compound; system; method; remark; result
reaction TiCl3I(g) + e⁻ → TiCl2I⁺(g) + Cl⁻(g) + e⁻; -; B2GP-PLYP-D3(BJ)//ωB97X-D3(BJ); not checked against measurements; minimum energy thermochemically required for the reaction at 0 K 8.95 eV
transition state in the aqueous cleavage of the Si-O bond of Si(OH)2F-OSiH3 (a cluster model of SiO2) by HCl; "3 further explicit waters, etchant at 1 mol/L, its parts already together, direct path with no adduct; at this point: Si-Cl forms, Si-O breaks and 2 H transfers"; ωB97M-V/SMD//B3LYP-D4; -; "bond order (Wiberg) of the Si–O linkage to the departing fragment 0.19; charge of the central Si in Knizia's intrinsic atomic orbital scheme 1.81 e; IAO charge on the leaving O -0.88 e; forming-bond Si–Cl Wiberg index 0.79"